Task: estimate the DFT-r2SCAN result for AgInS5Zn3 (P1).
Answer: effective mass of electrons 0.20 mₑ

Task: estimate the r²SCAN+rVV10 result for C7H8BBrO3 (P-1).
Answer: effective mass of electrons 5.40 mₑ

Q: What does r²SCAN+rVV10 give for Au2BaGeS2Te2 (C2)?
A: The effective mass of electrons is 0.67 mₑ.

Q: What does r²SCAN+rVV10 give for Rb6S25Ta4 (C2/c)?
A: The effective mass of electrons is 1.70 mₑ.

Q: What does DFT-r2SCAN give for KMnO6Os (P312)?
A: The effective mass of electrons is 8.20 mₑ.

Task: estimate the r²SCAN+rVV10 result for C22H20CoN6O10 (P-1).
Answer: effective mass of electrons 2.50 mₑ

Task: estimate the r²SCAN+rVV10 result for C10H12Cl2N2 (P2_1/c).
Answer: effective mass of electrons 4.30 mₑ

Q: What does r²SCAN+U give for CaMo2O2(PO4)2 (C2/c)?
A: The effective mass of electrons is 1.50 mₑ.

Task: estimate the DFT-r2SCAN result for BaLu2O4 (Cmcm).
Answer: effective mass of electrons 0.55 mₑ

Task: estimate the r²SCAN+U result for CeK2MnO4 (P2/m).
Answer: effective mass of electrons 27.00 mₑ

Q: What does DFT-r2SCAN give for F5GaTl2 (Cmcm)?
A: The effective mass of electrons is 0.79 mₑ.

Task: estimate the DFT-r2SCAN result for AcPtPuO6 (P-31c).
Answer: effective mass of electrons 28.00 mₑ

Q: What does r²SCAN+rVV10 give for ordered AgI0.25Cl0.75 (I-42m)?
A: The effective mass of electrons is 0.29 mₑ.

Task: estimate the r²SCAN+rVV10 result for oxygen difluoride (Pnma).
Answer: effective mass of electrons 2.30 mₑ

Task: estimate the r²SCAN+rVV10 result for C6H12Cl4N2O2Sn (P-1).
Answer: effective mass of electrons 3.80 mₑ

Q: What does r²SCAN+rVV10 give for Ba4OSb2 (I4mm)?
A: The effective mass of electrons is 0.26 mₑ.

Task: estimate the r²SCAN+rVV10 result for Ca3Pm2UAs6 (C2/m).
Answer: effective mass of electrons 12.00 mₑ

Q: What does r²SCAN+U give for MoO5P (Cc)?
A: The effective mass of electrons is 1.60 mₑ.

Task: estimate the r²SCAN+rVV10 result for Br7Nb3O (P3m1).
Answer: effective mass of electrons 5.50 mₑ

Q: What does DFT-r2SCAN give for ordered Hg0.5Zn0.5CrO4 (P-3m1)?
A: The effective mass of electrons is 4.00 mₑ.

Task: estimate the r²SCAN+rVV10 result for RbAgCuBr6 (Cm).
Answer: effective mass of electrons 1.20 mₑ

Task: estimate the r²SCAN+rVV10 result for Cl3Cs2Li (C2/c).
Answer: effective mass of electrons 0.43 mₑ

Task: estimate the r²SCAN+rVV10 result for MgTe (I4/m).
Answer: effective mass of electrons 0.26 mₑ

Q: What does DFT-r2SCAN give for CdCsF4K (I4mm)?
A: The effective mass of electrons is 0.53 mₑ.